r2SCAN+rVV10 with HSE06 band edges gives Fm-3m Co2FeAl(110) on I41/amd CaCrO4(101) (remark: this method failed a lab check: a barrier's change between two metals on one substrate) a Schottky barrier to the conduction band of 0.26 eV and a Schottky barrier to the valence band of 3.30 eV.
r2SCAN+rVV10 predicts that tetragonal Pt₂Si(100)/cubic PbSe(100) (remark: this method failed a lab check: work of separation) has an interface separation energy of 1.17 J/m2.
r2SCAN predicts that crystalline Hf₃TiN₄ in contact with a-Al₂O₃ (remark: a learned potential made the glass) has a vacuum work function of the separated metal slab of 4.493 eV and an unrelaxed work of separation of 1.368 J/m2.
HSE06 predicts that a tetragonal AgGaSe₂(101)/tetragonal CdSnP₂(101) stack (remark: this method missed its lab check) has a valence-band edge of AgGaSe₂ above that of CdSnP₂ of -0.12 eV and a conduction-band edge of AgGaSe₂ above that of CdSnP₂ of 0.08 eV.
r2SCAN predicts that largely disordered Pb3Pt on amorphous ZrO2 with 7 O/nm² between them (remark: a learned potential made the glass) has a vacuum work function of the separated metal slab of 4.474 eV.
r2SCAN+rVV10 gives a tetragonal AgInTe₂(001)/cubic CdTe(100) stack, fit 2 (remark: not checked against measurements) a valence-band edge of AgInTe₂ above that of CdTe of 0.43 eV and a conduction-band edge of AgInTe₂ above that of CdTe of -0.11 eV.
r2SCAN+rVV10 with HSE06 band edges predicts that an orthorhombic In₄Se₃(010)/cubic Cs₂PbCl₆(110) stack has a valence-band edge of In₄Se₃ above that of Cs₂PbCl₆ of 2.26 eV and a conduction-band edge of In₄Se₃ above that of Cs₂PbCl₆ of 0.46 eV.
r2SCAN with HSE06 band edges predicts that crystalline MoTc in contact with a-Al₂O₃, with 2 O/nm² at the interface (remark: a learned potential made the glass; doubtful) has a Schottky barrier to the valence band of 4.085 eV.
r2SCAN+rVV10 with HSE06 band edges predicts that a film of rhombohedral Ni₃Se₂(011̄2) on monoclinic ZrS₃(001) (remark: this method failed a lab check: a barrier's change between two metals on one substrate) has a Schottky barrier to the conduction band of 0.28 eV and a Schottky barrier to the valence band of 1.69 eV.
r2SCAN+rVV10 with HSE06 band edges gives a tetragonal LaCuOSe(101)/trigonal Pr₂O₂S(011̄1) stack (remark: 4f levels left out) a valence-band edge of LaCuOSe above that of Pr₂O₂S of 1.26 eV and a conduction-band edge of LaCuOSe above that of Pr₂O₂S of 0.01 eV.
r2SCAN gives InP(110) contacted by Li a specific interfacial energy of -3.01 J/m2.
r2SCAN gives La_Ni at the NiGe(101)/Ge(111) interface (2D concentration of 1.79×10¹⁴ atoms per cm²) (remark: another sort of site lies lower; a lone dopant may differ; an idealized interface; this method failed its lab check) a bulk-to-interface segregation energy ΔE_seg (NiGe bulk reference) of -3.30 eV and a change in n-type Schottky barrier height (doped − undoped) of 0.03 eV.